First-principles data

| crystal | symmetry | case | functional | remark | result | experiment |
|---|---|---|---|---|---|---|
| Tl2CdO2 | P-3m1 | - | HSE06 | - | formation energy per atom -0.69 eV per atom | - |
| Sc2Hf2O7 | Amm2 | - | HSE06 | - | computed smallest direct gap 5.15 eV | - |
| SrZnSb2 | P4/nmm | - | r2SCAN | - | ρ 5.88 g/cc; formation energy ΔEcp relative to the most competing phases -2 meV per atom; cohesive energy 2.77 eV per atom; D(EF) 0.13 per eV per atom | - |
| Sr2CuSbBr2 | R3m | - | HSE06 | - | computed smallest direct gap 2.07 eV | - |
| AgAsS2 | C2/c | - | r2SCAN | - | ρ 4.97 g/cc; cohesive energy 3.05 eV per atom | AgAsS2 (smithite, C2/c): density = 4.88 g/cm³ (directly measured on mineral) |
| Lu2IrGeTe | R3m | - | r2SCAN | - | atomic volume 23.3 A^3/atom | - |
| TlSmSe2 | R-3m | temperature: 300, carriers: holes, doping: 19 | derived from HSE06 and from r²SCAN's bands with HSE06's correction to the gap (with spin-orbit coupling) | 4f levels left out | computed fundamental gap including spin–orbit effects 1.64 eV | - |
| TiOF2 | C2 | - | r2SCAN | - | ρ 3.24 g/cc; formation energy ΔEcp relative to the most competing phases 16 meV per atom; cohesive energy 5.87 eV per atom | TiOF2 (cubic, Pm-3m): density = 3.09 g/cm³ (X-ray diffraction) |
| NaAlF4 | Cmcm | - | r²SCAN+rVV10 | - | minimum optical vibrational frequency -22 cm^-1; highest optical phonon frequency for q → 0 including the nonanalytic term 760 cm^-1 | - |
| Pd2AlSi | Fm-3m | - | PBEsol | - | atomic volume 13.9 A^3/atom | - |
| trigonal trimagnesium diantimonide | - | - | r²SCAN+rVV10 | without LO-TO splitting | highest optical phonon frequency at Γ 253 cm^-1 | - |
| ordered Cd0.5Zn0.5SiO3 | C2/c | - | an optimally tuned hybrid with spin-orbit coupling | - | computed band gap 6.05 eV | - |
| BaPd2Ge2 | I4/mmm | - | PBEsol | - | formation energy per atom -0.69 eV per atom | - |
| CdSbS2Br | C2/m | - | HSE06+D3 | - | computed band gap 2.35 eV | - |
| antifluorite potassium monoxide | - | - | r2SCAN | - | me* 0.42 m0 | - |
| Ti2Rh6B | Fm-3m | - | r2SCAN | - | absorption length at 30.4 nm (TDDFT) 8.7 nm; absorption length at 58.4 nm (TDDFT) 5.2 nm; 30.4 nm reflectivity calculated with time-dependent DFT 2.14 %; 58.4 nm reflectivity calculated with time-dependent DFT 23.0 % | - |
| RbCrSnSe4 | Pm | - | r²SCAN+rVV10 | or more | hole effective mass in the heaviest direction 50 m0 | - |
| MgAuBi | F-43m | - | r2SCAN | - | ρ 9.74 g/cc; cohesive energy 2.82 eV per atom; D(EF) 0.192 per eV per atom | - |
| KSb2(PO4)(SO4)2 | P-1 | - | r2SCAN | - | magnetic moment per atom 0.00 μ_B/atom | - |
| Sc2Zr2OsPt3 | Pn-3m | - | r²SCAN, for the best-conducting or the mean polarisation | above a zero of ε1 at 2.29 eV that is too damped to count | energy ħω_pl of the lowest plasma resonance (highest-conductivity or mean polarisation) 13.09 eV | - |
| cubic Laves phase CuBe2 | - | compare: mixture | PBEsol against the same mixture | - | formation energy with respect to competing phases (PBEsol) -29 meV per atom | - |
| eta carbide (Fe2C) | - | - | r2SCAN | - | current polarization (j_↑ − j_↓)/(j_↑ + j_↓) -13 %; ħω_p (minimum over directions) 3.48 eV; free-carrier plasma frequency along the direction where it is highest 4.30 eV; ρ0λ 11.7 10⁻¹⁶ Ω m²; resistivity–mean free path product along the most favorable axis 10.1 10⁻¹⁶ Ω m²; ρ0λ along the worst transport axis 13.5 10⁻¹⁶ Ω m² | - |
| cubic Rb2GeF6 | Fm-3m | - | r2SCAN | - | electronic contribution to the dielectric constant 1.95; wavenumber of the lowest optical phonon at the Γ point 72 cm^-1; highest optical phonon frequency for q → 0 including the nonanalytic term 633 cm^-1 | - |
| LiAgBe4 | F-43m | - | PBEsol | - | logarithmic average phonon frequency ω_log 40.9 meV; λ⟨ω²⟩ 553 meV² | - |